DFT results

monoclinic HfPtS4 [No. 12] by MS-B86bl -> computed minimum direct band gap 1.329 eV